DFT results

r²SCAN on HSE06 geometries predicts that Fe at an interstitial site (Fe_i) in Si (silicon) (charge 0, spin 1, about Td symmetry, nucleus: Si with 4 Si at 2.35 to 2.36 Å, 4.72 Å from the atom with the most spin, mean of 4 alike) (remark: the isotropic part lacks core polarization) has an isotropic hyperfine interaction with the ²⁹Si nucleus of 1.40 MHz and an anisotropic part b of the silicon-29 hyperfine interaction (where A∥ = a + 2b) of -0.23 MHz.